Calculated properties

BaCa2GaO4F (I4/mcm, No. 140), (001) plane strained biaxially by -3%, remaining dimensions unchanged by DFT-r2SCAN → strain energy E_s 21.80 meV/atom, mean biaxial stress (tension positive) -8.618 GPa
In5As3S3 (Pmm2, No. 25), +3.6% equibiaxial strain in (010) by PET-MAD-S 1.6 (machine-learned potential) → strain energy E_s 17.28 meV/atom, mean biaxial stress (tension positive) 2.617 GPa